Crystal & Space group & Theory & Average bond length from Co to its 13 closest atoms [Å] & Average bond length from Pt to its 13 closest atoms [Å] \\
\hline
Co5Pt3Ge4 & Pm & r²SCAN & 2.690 & 2.737 \\